gaseous Nb(CH3)2F3
functional: ωB97X-D3(BJ)
dipole moment: 1.62 D

CO_S in free-standing monolayer 1T-HfS2
functional: dielectric-dependent range-separated hybrid r²SCAN
remark: the same atoms are lower as another defect; such values missed their lab check
transition level above valence band (+2/0): 1.47 eV
transition level below conduction band (+2/0): 1.59 eV
transition level relative to the vacuum level (+2/0): -6.03 eV

cluster of 5 iron atoms on hydroxylated monoclinic HfO2(-111) with 2.3 terminal OH per nm² and 2.3 bridging OH per nm², lowest-lying isomer found, unreacted with the support
functional: rev-vdW-DF2
remark: the same calculation in r2SCAN+rVV10 missed its lab check; rests on an intact structure that is metastable against reacting with the surface
binding energy per atom against isolated adatoms (positive if bound): 1.35 eV
energy to detach one atom as an isolated adatom: 1.88 eV
energy per atom relative to the bulk metal: 1.87 eV
binding energy per atom against free atoms (positive if bound): 3.17 eV
energy to split into adsorbed clusters of 3 and 2 atoms: 2.01 eV

hafnium zirconate in Pc, #7, Mn at the Hf position, polar orthorhombic phase, Hf and Zr in alternate (001) planes, charge -2, spin 5/2, about C1 symmetry, nucleus: Mn with 6 O at 2.09 to 2.34 Å, part of the defect and with the most spin
functional: r²SCAN on HSE06 geometries
remark: transition-metal guests' couplings missed their lab check; the orbital term is left out, and may be large
isotropic ⁵⁵Mn hyperfine coupling a: -133 MHz
axial ⁵⁵Mn hyperfine coupling b (A∥ = a + 2b): 0.88 MHz

strained Si0.75Ge0.25(001)-(2×1):H, lattice-matched in plane to Si (−1.0%), with the reaction site excluded from the H coverage, reaction Cl* + H* → HCl(g) (recombinative desorption) at neighbouring atoms of two dimers in one row (Si-Cl and Ge-H), 2.36 nm² simulation cell
functional: transition-state theory on HSE06-D3(BJ)//r²SCAN+rVV10
remark: r2SCAN+rVV10 missed its lab check on barriers; a lower path may exist; one random arrangement of the alloy; the saddle may be that of another motion
log10 of the rate constant of crossing the barrier in s⁻¹ (400 °C): -6.1
log10 of the rate constant of crossing the barrier in s⁻¹ (600 °C): -1.3
log10 of the rate constant of crossing the barrier in s⁻¹ (800 °C): 1.7
log10 of the rate constant of crossing the barrier in s⁻¹ (1000 °C): 3.7

β-Ga2O3 in C2/m, N on O's site next to Zn on Ga's site, charge +3, spin 1/2, on the Ga site with 4 O at a mean 1.84 Å and the O site with 3 Ga at a mean 1.91 Å, about Cs symmetry, nucleus: Ga with 4 O at 1.78 to 1.97 Å, 2.64 Å from the atom with the most spin, mean of 2 alike
functional: PBEsol on HSE06 geometries
remark: the isotropic part lacks core polarization
isotropic ⁶⁹Ga hyperfine coupling a: 111 MHz
axial ⁶⁹Ga hyperfine coupling b (A∥ = a + 2b): 7.07 MHz

surface reaction cyclo[CH(SiH)CHCHCHCH]* -> cyclo[CH(Si)CHCHCHCH]* + H* on the (131) face of C54 TiSi2, Si/Ti-terminated, in the a < b < c setting
functional: rev-vdW-DF2
remark: this method missed its lab check
activation barrier from the adsorbed reactant: 0.32 eV

wurtzite GaN in P63mc, interstitial F next to interstitial H, net spin 0 μB at charge +2 and 1 μB at charge +1
functional: r²SCAN
remark: the same atoms are lower as another defect; it has rearranged away from the named sites; this method missed its lab check
transition level above valence band (+2/+1): 0.72 eV
transition level below conduction band (+2/+1): 1.64 eV